Calculated properties

[r²SCAN+rVV10] (2×1)-reconstructed Ge(100) surface with each dimer atom capped by a single Br, etch step (*Ge)GeBr3 + HBr(g) → *GeH + GeBr4(g) (HBr breaking the last Ge-Ge back bond; once the site has reacted with 2 HBr), lateral cell size: 1.28 nm² (remark: includes the strain of a crowded layer; the saddle covers only a later part of the step; so low a frequency is only rough): TS imaginary frequency (lower bound) = 145 cm^-1
[optB88-vdW on rev-vdW-DF2 geometries] bare RuAl(110) surface, ordered monolayer of the thiol C6H6S (R-SH → RS* + ½ H2, R = phenyl) (remark: not checked against measurements; r2SCAN+rVV10's magnetism here may be an artefact; a small difference, which magnifies errors; at one density or more, a ring has leant over, and binds through its carbons): ΔE per added molecule (3.19 → 3.99 molecules/nm², ΔE < 0 favorable) = -1.1 eV
[HSE06 on r²SCAN geometries] amorphous In-Zn oxide (In:Zn = 1:1), Zn atom (bonded to 4 O; 1.99 Å from the defect) at an O vacancy (charge +2; the missing O was bonded to 1 In and 2 Zn; nearest metals Zn at 2.0 Å, Zn at 2.1 Å, In at 2.2 Å, Zn at 3.4 Å and Zn at 3.6 Å) (remark: such values missed their lab check; a learned potential made the glass): nuclear quadrupole coupling constant C_Q of ⁶⁷Zn = 13.4 MHz
[r²SCAN ΔSCF on r²SCAN+rVV10 geometries] (001)-oriented anatase TiO2 after surface hydroxylation (4.7 × 10¹⁴ terminal OH groups/cm²), O atom (bonded to Mo) of intact adsorbed MoOCl4, surface concentration Γ = 0.78 nm⁻² (remark: not checked against measurements; the real surface's full reconstruction is left out): O 1s CLS in the initial-state approximation, relative to O bonded to Mo in isolated MoOCl4 molecules = -0.36 eV
[r²SCAN-D4/SMD//B3LYP-D4] aqueous oxidation of the Si-Si bond of Si(OH)3-SiH2CH3 (a cluster model of carbon-doped silicon) by HO2⁻, stepwise oxidation mechanism, 3 additional explicit waters, etchant concentration 1 mol/L (remark: this method missed its lab check): complexation free energy at 25 °C (reactant complex minus separated reactants) = -18.7 kJ/mol, G(TS1) − G(separated reactants) for Si–O formation at 25 °C = 22.0 kJ/mol, free energy of the adduct intermediate relative to the isolated reactants at 25 °C = 2.2 kJ/mol, ΔG(TS2) vs. separated reactants (Si–O formation, Si–Si and O–O scission, H transfer, 25 °C) = -1.8 kJ/mol, free energy of the product complex with respect to the isolated reactants at 25 °C = -565.9 kJ/mol
[HSE06-D3//r²SCAN+rVV10] Sn(NMe2)4 adsorbed on hydroxylated wurtzite ZnO(10-10), with 3.0 terminal OH, 3.0 bridging OH and 3.0 H2O per nm², 0.75 intact molecules per nm² (remark: not checked against measurements; at best metastable, as a reacted form is lower in r2SCAN+rVV10): E_ads (negative for stable adsorption) = -1.08 eV
[binary-encounter-Bethe (BEB) theory on G0W0 levels//ωB97X-D3(BJ)] gaseous Cu(acac)2, name: bis(acetylacetonato)copper (remark: not checked against measurements): maximum total electron ionization cross section σ_max = 34.5 Å², electron energy at the ionization cross section maximum = 85 eV
[HSE] cubic indium monophosphide in F-43m, substitutional Cd impurity at the In site neighboring a substitutional Cd impurity at the In site, charge -1, spin 1/2, about C2v symmetry, nucleus: In with 4 P at 2.55 to 2.57 Å, 6.4 Å from the atom with the most spin, mean of 2 alike (remark: probably depends on the cell's size; rough, as it's sensitive to the k-mesh; the isotropic part lacks core polarization): principal ¹¹⁵In hyperfine coupling constant of smallest magnitude = -23.7 MHz, A(¹¹⁵In) principal value (second largest in magnitude) = -42.0 MHz, largest-magnitude principal value of the ¹¹⁵In hyperfine tensor = -43.2 MHz